DFT results

Q: What does ωB97M-V/SMD//B3LYP-D4 with no outer waters give for [TeCl(OH)₃(H₂O)₂] in water (distorted octahedral, S = 0)?
A: The Te charge in Knizia's intrinsic atomic orbital scheme is 2.05 e, the IAO atomic charge of the chlorine ligand is -0.72 e, the average net charge per water ligand from IAO population analysis is 0.06 e, the IAO charge per coordinated OH group (avg.) is -0.48 e and the most positive IAO partial charge among the hydrogen atoms is 0.421 e.